Simulation summary

According to DFT (PBEsol), a Bi_As center (next to 1 Al and 3 Ga) in Ga2AlAs3 (gallium aluminum arsenide) [#44] (biaxial ε_∥ = +0.75% on (001), doping level 1/15) (remark: doubtful) has a c-axis lattice parameter of 5.696 Å.

According to DFT (r2SCAN), a P_Si center (site 2 of 4) in CSi7 [#115] (substitution level 1/28) has a D(E) averaged from about 0.4 eV below to about 0.4 eV above E_F of 0.107 states/eV per atom.

According to PET-OMAD-S (machine-learned potential), InGaTeSe [Ima2] has an atomic volume of 26.7 Å³/atom.

According to DFT (PBE), the (11-20) facet of TiCrC2 (titanium chromium carbide) [#166] (film thickness 8.8 Å) (remark: doubtful) has a work function φ of 4.15 eV.

According to DFT (PBEsol), Ge3PbSi4Sn2 [#6] (remark: doubtful: it includes the strain energy of another functional's geometry) has an E_form of 0.18 eV/atom.

At the DFT (PBEsol) level, a 2D sheet of HfSSe [#160] (3-layer stack) (remark: doubtful) shows an IP of 6.43 eV.

At the DFT (PBE) level, the (100) facet of monoclinic AlGaO3 [#12] (film thickness 11.7 Å) shows an IP of 6.81 eV.

According to DFT (LDA), the Mn-Ni-Al compound MnNi2Al [#225] has a D(E) averaged from about 0.2 eV below to about 0.2 eV above E_F of 0.688 states/eV per atom, an average Fermi velocity of 4.085 10⁵ m/s, a spin polarisation in the vicinity of the Fermi level of -32.25 % and a largest atomic spin magnetic moment of 3.217 Bohr magnetons.

According to PET-MAD-S 1.6+D3(BJ) (machine-learned potential), ordered Zr0.5Ti0.5PtSi [#31] has a min. optical phonon freq. at Γ (imag. as negative) of 75.72 cm-1.

According to DFT (LDA), a 2D sheet of tetragonal OSn (1L nanosheet) has an electron affinity of 2.49 eV. In experiments on OSn (P4/nmm), the electron affinity is 3.8 eV (printed film about 4 nm thick, UPS).

According to DFT (r2SCAN), Sn substituting for As in Sr2CuAsO6 [Fm-3m] (1 in 4) has a D(E) averaged from about 0.4 eV below to about 0.4 eV above E_F of 0.445 states/eV per atom.

According to DFT (LDA), a V_P^× center (site 3 of 4) in ordered Ga0.6Al0.4P0.8As0.2 [#8] (30-atom host supercell) (remark: doubtful: the moment doesn't fit the electron count, so bands are partly filled on this k-mesh) has a cell spin magnetic moment of 0.698 Bohr magnetons and a largest atomic spin magnetic moment of 0.168 Bohr magnetons.